## Pd3Ag [I4/mmm]
EAM (force field) results
volume: 15.2 A^3/atom